Computed values

r2SCAN meta-GGA run on CoAg [P-3m1] finished: mean density of states in a window of roughly ±0.4 eV centred on E_F = 0.611 states/eV per atom, DOS spin polarization near E_F = -58.01 %, highest spin magnetic moment among all atomic sites = 2.019 μ_B
HSE06 hybrid DFT run on Au3Ag7 [P-1], In-on-Au substitution (next to 10 Ag and 2 Au), 1 in 9 finished: mean density of states in a window of roughly ±0.4 eV centred on E_F = 0.225 states/eV per atom
r2SCAN+rVV10 run on Y4Fe4InGa [C2/m] finished: mean density of states in a window of roughly ±0.4 eV centred on E_F = 0.809 states/eV per atom, enthalpy of mixing ΔH_mix from the Cmmm end members Y2Fe2In and Y2Fe2Ga = 8.829 meV/atom
HSE06 hybrid DFT run on PtCu [Pm-3m] (remark: doubtful: the average over energy may be far from the value at the Fermi level itself, and can even change the other way) finished: mean density of states in a window of roughly ±0.4 eV centred on E_F = 0.625 states/eV per atom
HSE06 hybrid DFT run on YPd6Sb4 [P-6m2], Bi-on-Sb substitution (6-fold site), 1 in 12 finished: mean density of states in a window of roughly ±0.4 eV centred on E_F = 0.328 states/eV per atom
r2SCAN+rVV10 run on Yb4Rh7Sb6 [Im-3m] finished: mean density of states in a window of roughly ±0.4 eV centred on E_F = 3.658 states/eV per atom
HSE06 hybrid DFT run on Ti2In5 [P4/mbm], Cd substituting for In (site 2 of 2), 1 in 20 finished: mean density of states in a window of roughly ±0.4 eV centred on E_F = 0.513 states/eV per atom
DFT (PBEsol) run on Zr2Ti3Ir [R-3m], Hf-on-Zr substitution, 1 in 8 finished: mean density of states in a window of roughly ±0.4 eV centred on E_F = 1.130 states/eV per atom